First-principles data

GW (G₀W₀@r2SCAN) predicts that CaGe4O9 (C2, monoclinic) (-1% (010) biaxial strain) has a computed minimum direct band gap of 5.856 eV.
HSE06 gives MgAg2ZrSe4 (I-4, tetragonal) (lattice parameters set to MgAg2TiSe4 values) a computed minimum direct band gap of 3.051 eV, a hole conductivity effective mass (directional harmonic mean) of 1.016 m_0, a modulus of rigidity (Hill average) of 7.59 GPa, a Hill-averaged Young's modulus of 21.83 GPa, an elastic constant C11 of 67.96 GPa and an elastic constant C12 of 54.61 GPa.
PET-MAD-S 1.6+D3(BJ) (machine-learned potential) predicts that Li3CuCl4 (R3m, rhombohedral) has a bulk modulus K of 33 GPa.
HSE06 predicts that MnFe3Ni12 (P4/mmm, tetragonal) (lattice parameters set to MnPd3Ni12 values) has a computed band gap of 0.00 eV.
SevenNet-0 (machine-learned potential) gives LaYFe2CSi2 (Cm) (+2.4% uniaxial strain along [010], other dimensions held) a strain energy per atom of 5.454 meV/atom and a stress along the uniaxial loading direction (positive for tension) of 4.351 GPa.
PET-OMat-S (machine-learned potential) predicts that B2 AgSc (Pm-3m, cubic) (+1% (001) biaxial strain) has a wavenumber of the lowest-lying optical phonon at the Brillouin zone centre (negative if imaginary) of 155.8 1/cm.
PBEsol+DMFT predicts that HfTiGe (P4/nmm, tetragonal) (biaxially strained by +3% in the (110) plane, cell otherwise fixed) has a max. long-lived d moment (PM state) of 0.298 μ_B, a largest unscreened (instantaneous) d-shell local moment of 1.662 μ_B and a QP mass enhancement of 1.240.
r2SCAN predicts that Ca4ZnO5 (I4) (+1% biaxial strain in the (001) plane) has a V/N of 13.3 Å3/atom.
r2SCAN predicts that NaAc2RuSe6 (Fm-3m, cubic) (remark: not the ground state) has a largest single-site spin moment (m_max) of 1.486 μ_B.
PBEsol gives InGaCuO4 (R3m, rhombohedral) a computed band gap of 0.00 eV.
SCAN+rVV10 predicts that NaBrF2 (R-3m, rhombohedral) (P = 15 GPa) has a V/N of 13.7 Å3/atom.
r2SCAN predicts that KGeVCl6 (C2) (spins up-up-down-down) has a net magnetic moment μ of 0.00 μB/atom.
r2SCAN gives Sr3Ta2TiO9 (P-3m1, trigonal) (-1.6% uniaxial strain parallel to [11-20]) a V/N of 12.7 Å3/atom.
LAK predicts that PbMoF6 (P312, trigonal) (+1.5% uniaxial strain parallel to [0001]) has a largest single-site spin moment (m_max) of 1.704 μ_B.
PET-OMAD-S (machine-learned potential) gives Cu2SiS2Te (Imm2, orthorhombic) a wavenumber of the lowest-lying optical phonon at the Brillouin zone centre (negative if imaginary) of 65.51 1/cm.
CHGNet 0.3.0 (machine-learned potential) predicts that VIn2AlO6 (R3, rhombohedral) has a modulus of rigidity (Hill average) of 53.88 GPa, a Hill-averaged Young's modulus of 144.4 GPa, an elastic constant C11 of 258.6 GPa, an elastic constant C12 of 140.9 GPa, an elastic constant C13 of 105.1 GPa and an elastic constant C33 of 177.5 GPa.